{"formula": "Pb₂TiO(SeO₃)₂ClF", "sg": "P2₁", "xc": "r2SCAN shifted to the HSE06 gap", "n (λ = 589 nm, E at 30° to a)": 2.01, "refractive index (589 nm, 52° from c)": 2.10, "RI at 589 nm (along b)": 2.18}
{"formula": "BaMgZnV₂O₈", "sg": "Iba2", "xc": "r2SCAN shifted to the HSE06 gap", "refractive index along the a axis at 589 nm": 2.05, "RI at 589 nm (along b)": 2.09, "refractive index n in the crystallographic c direction at λ = 589 nm": 2.09}
{"formula": "K₂Co₃F₈", "sg": "C2/m", "xc": "r2SCAN+U shifted to the HSE06 gap", "n (λ = 589 nm, E nearly ⊥ bc)": 1.44, "refractive index (589 nm, 7° from c)": 1.45, "RI at 589 nm (along b)": 1.46}
{"formula": "Ca4YbO(BO3)3", "sg": "Cm", "xc": "r2SCAN shifted to the HSE06 gap", "refractive index (589 nm, 21° from c)": 1.63, "RI at 589 nm (along b)": 1.64, "n (λ = 589 nm, E at 32° to a)": 1.65}